With GGA-PBEsol, we obtain for the (010) surface of TiGeO4 (Cmmm) (9.6 Å film) a surface formation energy of 1.14 J/m^2.

Calculations on a Pt dopant on a Co site (Pt(Co)) (next to 6 Co, 3 Mo and 3 W) in WMo3Co4 (#187) (Pt doping level: 25%) with GGA-PBEsol yield an electron spin polarization in an energy window around EF of -9.43 %.

With HSE06@PBE, we obtain for a sheet of Sn2S3Se (Pm) (2 layers) a calculated band-gap energy of 1.68 eV.

Calculations on the (010) face of GaAl2As3 (#44) (6.0 Å thick) with GGA-PBEsol yield a valence band maximum below the vacuum level of 5.19 eV.